{"formula": "TaWO4", "sg": "P-421m", "case": "-1.5% uniaxial strain along [100]", "xc": "PET-OMat-S (machine-learned potential)", "average volume per atom [Å³ per atom]": 12.5}